DFT results

According to r2SCAN on HSE06 geometries, the Mg–Mg complex (Mg_Al–Mg_Al) in θ-aluminum oxide (charge 0, spin 1, on the Al site with 6 O at a mean 1.93 Å and the Al site with 6 O at a mean 1.93 Å, about Ci symmetry, nucleus: Al with 6 O at 1.87 to 1.96 Å, 1.96 Å from the atom with the most spin, mean of 2 alike) (remark: the isotropic part lacks core polarization) has an isotropic hyperfine parameter a for ²⁷Al of -6.82 MHz and an axial part b of the aluminum-27 hyperfine interaction (A∥ = A_iso + 2b) of 0.33 MHz.
At the DD-PBE0 on HSE06 geometries level, C on N's site next to Li on Al's site in wurtzite AlN in P63mc (charge 0, spin 1/2, about Cs symmetry, nucleus: Al with 3 N at 1.84 to 2.01 Å, 1 C at 1.90 Å and 2 Al at 2.53 Å, 1.9 Å from the atom with the most spin) (remark: this charge is never the stable one; the isotropic part lacks core polarization) shows an isotropic hyperfine parameter a for ²⁷Al of -33.4 MHz and an axial part b of the aluminum-27 hyperfine interaction (A∥ = A_iso + 2b) of -0.61 MHz.